r²SCAN predicts that Fr2CO3·3H2O [P2/c] has a minimum hydrogen–oxygen bond distance d_min of 0.98 Å, a minimum carbon–oxygen bond distance d_min of 1.27 Å and a minimum francium–oxygen bond distance d_min of 3.11 Å. r²SCAN predicts that Cu2InGa2 [P63/mmc] has a minimum copper–gallium bond distance d_min of 2.48 Å and a minimum copper–indium bond distance d_min of 2.66 Å. r²SCAN gives Gd₃HgIn₂Mg₃ [P-62m, no. 189] a minimum magnesium–mercury bond distance d_min of 2.94 Å, a minimum magnesium–indium bond distance d_min of 2.94 Å and a minimum gadolinium–mercury bond distance d_min of 3.16 Å. r²SCAN gives Al₅IrTi [P4/mmm, no. 123] a minimum iridium–aluminum bond distance d_min of 2.49 Å, a smallest aluminum–aluminum separation d_min of 2.76 Å and a minimum titanium–aluminum bond distance d_min of 2.82 Å. r²SCAN+rVV10 predicts that ordered Sr₀.₅Ca₀.₅Se [P4/nmm, no. 129] has a minimum calcium–selenium bond distance d_min of 2.92 Å and a minimum strontium–selenium bond distance d_min of 3.05 Å. r²SCAN predicts that AcBrO₈Re₂ [C2/m, no. 12] has a minimum rhenium–oxygen bond distance d_min of 1.70 Å, a minimum actinium–oxygen bond distance d_min of 2.59 Å and a minimum actinium–bromine bond distance d_min of 3.08 Å. r²SCAN+U gives F₆K₂NaPu [P2₁/c, no. 14] a minimum plutonium–fluorine bond distance d_min of 2.28 Å, a minimum sodium–fluorine bond distance d_min of 2.29 Å and a minimum potassium–fluorine bond distance d_min of 2.64 Å. r²SCAN predicts that S₆Sc₂Tl₃U [C2/m, no. 12] has a minimum scandium–sulfur bond distance d_min of 2.61 Å, a minimum uranium–sulfur bond distance d_min of 2.77 Å and a minimum thallium–sulfur bond distance d_min of 3.16 Å. r²SCAN predicts that Cr₂MnS₂Se₂ [F-43m, no. 216] has a minimum chromium–sulfur bond distance d_min of 2.43 Å, a minimum manganese–selenium bond distance d_min of 2.44 Å and a minimum manganese–sulfur bond distance d_min of 2.45 Å. r²SCAN predicts that LaAu2In3 [C2/m] has a smallest gold–gold separation d_min of 2.75 Å, a smallest indium–indium separation d_min of 2.75 Å, a minimum gold–indium bond distance d_min of 2.78 Å and a minimum lanthanum–gold bond distance d_min of 3.26 Å. r²SCAN+U+rVV10 predicts that Pb2MnInBr8 [P2/m] has a minimum manganese–bromine bond distance d_min of 2.70 Å, a minimum indium–bromine bond distance d_min of 2.85 Å and a minimum lead–bromine bond distance d_min of 2.99 Å. r²SCAN predicts that AcH₂O₆Pu [P-1, no. 2] has a minimum oxygen–hydrogen bond distance d_min of 0.98 Å, a minimum plutonium–oxygen bond distance d_min of 1.83 Å and a minimum actinium–oxygen bond distance d_min of 2.62 Å.